Computed values

Ag2Cu4Ni3Sn3 [P3m1] by BLYP -> N(E) within ~0.4 eV of E_F 0.398 states/eV per atom